Computed values

We ran PBEsol+D3(BJ) on a N-on-O substitution (NO) in wurtzite magnesia (2.78% N doping) and found that its net spin moment of the cell is 1 μB and its largest spin moment on one atom is 0.497 μB.
When a B-on-Ge substitution (BGe) in argutite (germania) (1 in every 8 substituted) is calculated with r2SCAN, the net spin moment of the cell is 0.969 μB and the largest spin moment on one atom is 0.226 μB.
We ran PBE on a Hf-on-Ta substitution (HfTa) in ordered AlTa0.5Nb0.5O4 in Pnc2 (1 in every 4 substituted) (remark: doubtful) and found that its net spin moment of the cell is 0.246 μB and its largest spin moment on one atom is 0.040 μB.
We ran PBEsol on a neutral Br-site vacancy (VBr) in caesium calcium bromide in P6_3/mmc (30-site supercell) and found that its net spin moment of the cell is 1 μB and its largest spin moment on one atom is 0.069 μB.
We ran PBEsol on a N-on-O substitution (NO) (site 1 of 6) in ordered Ba1.5Sr1.5P2O8 in C2/m (1 in every 16 substituted) and found that its net spin moment of the cell is 1 μB and its largest spin moment on one atom is 0.446 μB.
We ran PBE on a C-on-N substitution (CN) (site 1 of 2) in β-silicon nitride in P6_3/m (6.25% C doping) and found that its net spin moment of the cell is 1 μB and its largest spin moment on one atom is 0.545 μB.
We ran PBE on a N-on-O substitution (NO) (site 3 of 3) in huntite-type YFe3B4O12 in R32 (4.17% N doping) (remark: not the ground state; doubtful) and found that its net spin moment of the cell is 27.1 μB.
We ran PBE on a neutral N-site vacancy (VN) (next to 3 Al, 2 In and 1 Sc) in ordered Sc0.25In0.25Al0.5N in P2/m (32-site supercell) (remark: doubtful) and found that its net spin moment of the cell is 0.151 μB and its largest spin moment on one atom is 0.024 μB.
We ran PBEsol+U on a Cl-on-S substitution (ClS) in manganese(II) sulfide in R-3m (1 in every 14 substituted) (remark: doubtful) and found that its net spin moment of the cell is 0.007 μB and its largest spin moment on one atom is 4.398 μB.
When a neutral Si-site vacancy (VSi) in low cristobalite (silicon dioxide) (24-site supercell) is calculated with r2SCAN, the net spin moment of the cell is 4 μB and the largest spin moment on one atom is 0.815 μB.
When C substituting for N (site 7 of 8) in GeSi5N8 in Pm (12.5% C) is calculated with PBEsol, the net spin moment of the cell is 1 μB and the largest spin moment on one atom is 0.341 μB.
When a substitutional Fe impurity (FeAg) in 3C-elemental silver (12.5% Fe doping) is calculated with PBEsol, the net spin moment of the cell is 3.078 μB and the largest spin moment on one atom is 2.905 μB.
We ran PBE on a Zn-on-Al substitution (ZnAl) (site 2 of 2) in ordered In0.5Ga0.5AlO3 in R3 (1 in every 8 substituted) and found that its net spin moment of the cell is 1 μB and its largest spin moment on one atom is 0.109 μB.
When a Bi-on-Mo substitution (BiMo) (next to 6 Se) in ordered MoS0.5Se1.5 in P3m1 (1 in every 8 substituted) is calculated with LDA (remark: doubtful), the net spin moment of the cell is 0.000 μB and the largest spin moment on one atom is 0.000 μB.
When a Se-on-I substitution (SeI) (site 1 of 3) in CsGeBrI2 in Pmm2 (25% Se doping) is calculated with B3LYP (remark: doubtful), the net spin moment of the cell is 0.332 μB and the largest spin moment on one atom is 0.147 μB.
We ran PBE on a N-on-O substitution (NO) (next to 1 Mg and 3 Zn) in ordered Mg0.25Zn0.75O in Pmm2 (1 in every 16 substituted) and found that its net spin moment of the cell is 0.999 μB and its largest spin moment on one atom is 0.405 μB.
When a Nb-on-Zr substitution (NbZr) in ordered Ba0.5Sr0.5Hf0.5Zr0.5O3 in I-4 (1 in every 4 substituted) is calculated with PBE (remark: doubtful: the moment doesn't fit the electron count, so bands are partly filled on this k-mesh), the net spin moment of the cell is 0.629 μB and the largest spin moment on one atom is 0.344 μB.
We ran r2SCAN on a neutral As vacancy in CaMg2As2 in P-3m1 (30-atom cell) (remark: doubtful) and found that its net spin moment of the cell is 0.333 μB and its largest spin moment on one atom is 0.012 μB.
We ran PBE on C substituting for N (site 5 of 8) in YScIn2N4 in Pm (6.25% C) and found that its net spin moment of the cell is 0.992 μB and its largest spin moment on one atom is 0.311 μB.
When a Pb-on-Ti substitution (Pb_Ti) (site 2 of 2) in Ti2NbVO8 in P1 (1 in every 6 substituted) is calculated with revPBE, the net spin moment of the cell is 4 μB and the largest spin moment on one atom is 1.440 μB.
When a neutral Li-site vacancy (VLi) in NaLiO in P6_3/mmc (24-site supercell) is calculated with PBE (remark: doubtful: the moment doesn't fit the electron count, so bands are partly filled on this k-mesh), the net spin moment of the cell is 0.884 μB and the largest spin moment on one atom is 0.240 μB.
When a N-on-S substitution (NS) (6-fold site) in CsFeS2 in Imm2 (1 in every 16 substituted) is calculated with r²SCAN+rVV10, the net spin moment of the cell is 1 μB and the largest spin moment on one atom is 3.296 μB.
We ran PBE on a Zn-on-In substitution (ZnIn) in ordered Sc0.75In0.25N in P4/mmm (1 in every 4 substituted) (remark: doubtful) and found that its net spin moment of the cell is 0.261 μB and its largest spin moment on one atom is 0.049 μB.
When a neutral F interstitial in WMoSeTe3 in P3m1 (24-atom cell) is calculated with rev-vdW-DF2 (remark: doubtful: the moment doesn't fit the electron count, so bands are partly filled on this k-mesh), the net spin moment of the cell is 0.558 μB and the largest spin moment on one atom is 0.107 μB.